{"compound": "beta-Si3N4", "system": "defect pair of substitutional carbon on the nitrogen site and substitutional hafnium on the silicon site", "method": "r2SCAN", "lowest total energy found for defects 3.11 Å apart minus that of the nearest pair in the -1 charge state [eV]": -1.04, "lowest total energy found for defects 3.3 Å apart minus that of the nearest pair in the -1 charge state [eV]": -0.77, "lowest total energy found for defects 3.38 Å apart minus that of the nearest pair in the -1 charge state [eV]": -0.38, "lowest total energy found for defects 3.58 Å apart minus that of the nearest pair in the -1 charge state [eV]": -0.30}
{"compound": "CuAu-ordered GaSb0.5As0.5", "system": "native arsenic interstitial, under the most favorable growth conditions for the defect", "method": "r2SCAN+rVV10 with HSE06 band edges", "energy of defect formation with the Fermi level at the gap centre [eV]": 2.92}
{"compound": "Cu1 Ga1 Mg2 S4", "space_group": "I-42m", "system": "sulfur vacancy", "method": "HSE06", "(2+/0) CTL above the VBM [eV]": 0.91, "(2+/0) CTL below the CBM [eV]": 2.05}
{"compound": "Ge2 Pd2 Tb1", "space_group": "I4/mmm", "system": "neutral terbium vacancy, at the Tb-rich extreme", "method": "r2SCAN", "ΔEf [eV]": 4.30}